Simulation summary

Q: What does DFT-HSE06 give for the (001) face of Cu4ZrS4 (I-42m) (thickness t = 10.7 Å)?
A: The ionisation energy is 6.6 eV.

Task: estimate the BEEF-vdW result for the (001) face of aluminum orthovanadate (C2/m) (thickness t = 18.1 Å).
Answer: ionisation energy 7.3 eV

Q: What does rMS-RPBEl give for the (100) face of orthorhombic silver indium diselenide (thickness t = 11.0 Å)?
A: The ionisation energy is 5.4 eV.

Q: What does DFT-PBEsol give for a sheet of Hf2Pt2S3Se5 (remark: doubtful)?
A: The ionisation energy is 5.4 eV.

Task: estimate the r2SCAN+rVV10+SOC result for a freestanding sheet of TiGeTe4 (Cmc21) (1L nanosheet).
Answer: ionisation energy 4.7 eV

Q: What does DFT-r2SCAN give for the (100) face of rhodium sesquioxide (Pbcn) (thickness t = 10.8 Å)?
A: The ionisation energy is 4.8 eV.

Task: estimate the DFT-r2SCAN result for the (100) face of ordered ZnS0.4Te0.6 (I-4m2) (thickness t = 8.2 Å).
Answer: ionisation energy 5.4 eV

Q: What does r2SCAN+SOC give for the (110) face of Na2Tl3Br5 (C2/m) (thickness t = 8.4 Å)?
A: The ionisation energy is 5.8 eV.

Task: estimate the DFT-PBEsol result for the (010) face of thallium trifluoride (Pnma) (thickness t = 10.6 Å).
Answer: ionisation energy 9.6 eV

Task: estimate the DFT-r2SCAN result for the (100) surface of AgGaO2 (Pna21) (8.2 Å film).
Answer: ionisation energy 5.7 eV

Task: estimate the DFT-HSE06 result for the (110) surface of YLuS3 (Cmcm) (7.1 Å film).
Answer: ionisation energy 6.0 eV

Q: What does DFT-HSE06 give for the (100) face of perovskite YRuO3 (thickness t = 8.7 Å)?
A: The ionisation energy is 5.1 eV.

Task: estimate the DFT-r2SCAN result for the (10-10) face of ScAl5N6 (P31m) (thickness t = 14.3 Å).
Answer: ionisation energy 6.1 eV

Q: What does DFT-PBEsol give for the (110) surface of Fr2NaAsBr6 (Fm-3m) (11.7 Å film)?
A: The ionisation energy is 6.0 eV.

Task: estimate the DFT (LDA) result for the (110) face of copper germanium sulphide (Cmc21) (thickness t = 11.1 Å).
Answer: ionisation energy 5.4 eV

Q: What does DFT (LDA) give for a freestanding sheet of Hf3Zr2S2Se8 (Cm) (1L nanosheet)?
A: The ionisation energy is 6.0 eV.